DFT results

## pristine AlN(101̄0), etch step *AlBr + HBr(g) → *AlBr-Br + H (on 1 N), where Br is shared with Al (HBr splitting its H-Br bond; once the site has reacted with 1 HBr), 0.93 nm² cell
r2SCAN+rVV10 results
remark: not checked against measurements; a barrierless path may exist; the molecule first splits at other atoms; the product isn't quite the equation's
Ea,rev (from an intermediate): 2.53 eV